DFT results

With r²SCAN, we obtain for an Au_Al center in AlInP2 (space group P-4m2) (remark: this charge state isn't settled) a closest gold–phosphorus distance, charge state -2 of 2.45 Å and a displacement of Au from the lattice site in charge state -2 of 0.02 Å.